Simulation summary

| Formula | Space group | Case | Method | Remark | Top optical phonon [cm⁻¹] |
|---|---|---|---|---|---|
| monoclinic Ga$_{2}$Al$_{4}$N$_{3}$As$_{3}$ | Cm | uniaxial strain ε = -0.8% along [100] | PBEsol | without LO-TO splitting | 678 |